DFT results

Calculations on a Cl atom (bonded to Ge, and to Hf of the surface) of intact adsorbed GeCl4 on HfO2 (amorphous, 6.7 surface OH per nm²) (0.84 nm⁻² coverage) with HSE06 ΔSCF on r2SCAN+rVV10 geometries (remark: its lab check passed, but had no case like this; one small patch, and a learned potential made the glass; at best metastable, as a reacted form is lower) yield a Cl 2p3/2 core ionization energy (relative to the vacuum level of the surface with no adsorbate, calibrated using one experimental peak) of 203.12 eV.